Cl8Mn3Na2 (R-3m, rhombohedral), spins 120° order
functional: DFT-PBEsol
mean distance to the nearest neighbour: 2.551 Å

Cr2InNaO8 (C2/m, monoclinic), on the lattice of NaGaCr2O8
functional: DFT (r2SCAN)
theoretical band gap: 2.44 eV